DFT results

* InGaN2 [No. 156]: PET-MAD-S 1.6 (machine-learned potential) frequency of the lowest Γ-point optical mode (negative values denote imaginary frequencies) 111.0 1/cm
* chalcopyrite LiAlTe2: PBE frequency of the lowest Γ-point optical mode (negative values denote imaginary frequencies) 50.51 1/cm
* RhCo3Si4 [R3]: GFN1-xTB (tight binding) frequency of the lowest Γ-point optical mode (negative values denote imaginary frequencies) 144.6 1/cm
* Ru2Ag2AlAs [P4mm]: PET-OMAD-S (machine-learned potential) frequency of the lowest Γ-point optical mode (negative values denote imaginary frequencies) 62.03 1/cm
* Fe2Pt3MnNi2 [Pmm2]: SevenNet-0 (machine-learned potential) (remark: not the ground state) frequency of the lowest Γ-point optical mode (negative values denote imaginary frequencies) 41.87 1/cm
* TiSnSe4 [No. 156], +2.25% strain along [0001], no Poisson relaxation: PBE+D3(BJ) frequency of the lowest Γ-point optical mode (negative values denote imaginary frequencies) 19.38 1/cm
* In2GaP3 [No. 44], uniaxially strained by -2.4% along [001]: PBEsol frequency of the lowest Γ-point optical mode (negative values denote imaginary frequencies) 66.03 1/cm
* GaScN2 [No. 156], with the lattice vectors of GaAlN2: PBE frequency of the lowest Γ-point optical mode (negative values denote imaginary frequencies) 116.7 1/cm, average ε_∞ 6.292, directionally averaged long-wavelength refractive index 2.508, birefringence n_∥ − n_⊥ relative to the optic axis -0.025